Computed values

Compound & Case & Theory & Remark & Result \\
\hline
bare Cu(111) & reaction [CH3O3S]* + Ru(tmm)(CO)3 → [CH3O3S]Ru(tmm)(CO)2* + CO (Ru(tmm)(CO)3 = tricarbonyl(trimethylenemethane)ruthenium) at a full inhibitor layer of methanesulfonic acid (bound by MeSO3H → CH3SO3* + ½ H2; 5.4 per nm²), 1.48 nm² cell, gas at 10 Pa & transition-state theory on optB88-vdW//r²SCAN+rVV10 & not checked against measurements; an unconfirmed saddle; the reference layer relaxed to a lower form; with estimated vibrations & log10(r$_{net}$ / s⁻¹) per site at 150 °C, competing reactions neglected -16.3; log10(r$_{net}$ / s⁻¹) per site at 250 °C, competing reactions neglected -13.4; log10(r$_{net}$ / s⁻¹) per site at 350 °C, competing reactions neglected -11.4 \\
Al$_2$O$_3$ (amorphous, 7.2 surface F per nm²) & reaction F* + MoCl5 → Cl* + MoFCl4, in-plane cell area 1.11 nm², pressure of the gas 10 Pa & transition-state theory on rev-vdW-DF2//r²SCAN+rVV10 & this method missed its lab check on sticking probabilities; includes a rearrangement of the surface; one patch of a glass that a learned potential made; other bonds change too; the adsorbed molecule has a nearly broken bond; the product can fall back, so it assumes a further step that takes 1 s; the slab has a lower form; with estimated vibrations & log10(r$_{net}$ / s⁻¹) per site at 150 °C, competing reactions neglected -0.9; log10(r$_{net}$ / s⁻¹) per site at 250 °C, competing reactions neglected -1.9; log10(r$_{net}$ / s⁻¹) per site at 350 °C, competing reactions neglected -3.7; log10(r$_{net}$ / s⁻¹) per site at 450 °C, competing reactions neglected -4.4 \\
clean (0001) surface of ruthenium & reaction [C11H26NSi]* + Hf(NMe2)4 → NMe2* + [C11H26NSi]Hf(NMe2)3* (Hf(NMe2)4 = tetrakis(dimethylamido)hafnium) at a full inhibitor layer of (dimethylamino)dimethyl(octyl)silane (bound by SiMe2(nOct)(NMe2) → SiC12H28N* + ½ H2; 1.9 per nm²), less one molecule per cell,, in-plane cell area 1.57 nm², pressure of the gas 10 Pa & transition-state theory on optB88-vdW//r²SCAN+rVV10 & not checked against measurements; from a constrained structure, not a true saddle; the final products' energy is unknown; the reference layer relaxed to a lower form; with estimated vibrations & log10(r$_{net}$ / s⁻¹) per site at 150 °C, competing reactions neglected -23.4; log10(r$_{net}$ / s⁻¹) per site at 250 °C, competing reactions neglected -20.2; log10(r$_{net}$ / s⁻¹) per site at 350 °C, competing reactions neglected -18.0 \\
amorphous HfO$_2$ with 6.7 OH/nm² & reaction O-H* + Hf(NMe2)4 → O-Hf(NMe2)3* + HNMe2 (Hf(NMe2)4 = tetrakis(dimethylamido)hafnium) at a full inhibitor layer of 1,2-ethanedithiol (bound by ethanedithiol + OH* → C2H5S2* + H2O; 3.3 per nm²), in-plane cell area 1.19 nm², pressure of the gas 10 Pa & transition-state theory on HSE06-D3(BJ)//r²SCAN+rVV10 & not checked against measurements; a surface atom is drawn up, over an unknown barrier; from a constrained structure, not a true saddle; one patch of a glass that a learned potential made; with estimated vibrations & log10(r$_{net}$ / s⁻¹) per site at 150 °C, competing reactions neglected -14.9; log10(r$_{net}$ / s⁻¹) per site at 250 °C, competing reactions neglected -13.1; log10(r$_{net}$ / s⁻¹) per site at 350 °C, competing reactions neglected -11.8 \\
clean TiN(100) & reaction [C6H6N]* + InMe3 → Me* + [C6H6N]InMe2 (InMe3 = trimethylindium) at a full inhibitor layer of aniline (bound by aniline → C6H6N* + ½ H2; 4.5 per nm²), in-plane cell area 1.78 nm², pressure of the gas 10 Pa & transition-state theory on rev-vdW-DF2//r²SCAN+rVV10 & not checked against measurements; no saddle was found; the products lie above the transition state; with estimated vibrations & log10(r$_{net}$ / s⁻¹) per site at 150 °C, competing reactions neglected -16.1; log10(r$_{net}$ / s⁻¹) per site at 250 °C, competing reactions neglected -12.0; log10(r$_{net}$ / s⁻¹) per site at 350 °C, competing reactions neglected -9.3 \\
low-cristobalite SiO$_2$(101) carrying 4.9 surface-bound Cl per nm² & reaction Cl* + HfCp(NMe2)3 → NMe2* + Hf(C5H5)Cl(NMe2)2 (HfCp(NMe2)3 = (cyclopentadienyl)tris(dimethylamido)hafnium), in-plane cell area 1.63 nm², pressure of the gas 10 Pa & transition-state theory on ωB97M-V//r²SCAN+rVV10 & r2SCAN+rVV10 missed its lab check on sticking probabilities; a lower path may exist & log10(r$_{net}$ / s⁻¹) per site at 150 °C, competing reactions neglected -6.3; log10(r$_{net}$ / s⁻¹) per site at 250 °C, competing reactions neglected -5.8; log10(r$_{net}$ / s⁻¹) per site at 350 °C, competing reactions neglected -5.5; log10(r$_{net}$ / s⁻¹) per site at 450 °C, competing reactions neglected -5.3 \\
clean (110) surface of tungsten & reaction MoCl5 → MoCl4* + Cl* at a full inhibitor layer of acetone (bound by acetone → C3H5O* + ½ H2; 4.7 per nm²), less one molecule per cell,, in-plane cell area 1.48 nm², pressure of the gas 10 Pa & transition-state theory on rev-vdW-DF2//r²SCAN+rVV10 & not checked against measurements; the inhibitors move aside, over an unknown barrier; the product can fall back, so it assumes a further step that takes 1 s; with estimated vibrations & log10(r$_{net}$ / s⁻¹) per site at 250 °C, competing reactions neglected -3.2; log10(r$_{net}$ / s⁻¹) per site at 400 °C, competing reactions neglected -2.3; log10(r$_{net}$ / s⁻¹) per site at 550 °C, competing reactions neglected -1.8 \\
β-Si$_3$N$_4$(0001) with a mixed termination of Si-H at 6.0 nm⁻² and NH at 6.0 nm⁻² & reaction N-H* + RuCp2 → N-Ru(C5H5)* + CpH (RuCp2 = bis(cyclopentadienyl)ruthenium), in-plane cell area 1.50 nm², pressure of the gas 10 Pa & transition-state theory on rev-vdW-DF2//r²SCAN+rVV10 & this method missed its lab check on sticking probabilities; other bonds change too; with estimated vibrations & log10(r$_{net}$ / s⁻¹) per site at 150 °C, competing reactions neglected -28.9; log10(r$_{net}$ / s⁻¹) per site at 250 °C, competing reactions neglected -23.4; log10(r$_{net}$ / s⁻¹) per site at 350 °C, competing reactions neglected -19.6; log10(r$_{net}$ / s⁻¹) per site at 450 °C, competing reactions neglected -16.9 \\
clean (110) surface of molybdenum & reaction Ru(tmm)(CO)3 → Ru(tmm)(CO)2* + CO* (Ru(tmm)(CO)3 = tricarbonyl(trimethylenemethane)ruthenium) at a full inhibitor layer of butanal (bound by butanal → C4H7O* + ½ H2; 5.9 per nm²), less one molecule per cell,, in-plane cell area 1.54 nm², pressure of the gas 10 Pa & transition-state theory on optB88-vdW//r²SCAN+rVV10 & not checked against measurements; a spectator ligand has slipped on or left its metal; from a constrained structure, not a true saddle; the inhibitors move aside, over an unknown barrier; the top may be a constrained point on the way into the layer; the top may be too high; with estimated vibrations & log10(r$_{net}$ / s⁻¹) per site at 150 °C, competing reactions neglected -20.6; log10(r$_{net}$ / s⁻¹) per site at 250 °C, competing reactions neglected -17.1 \\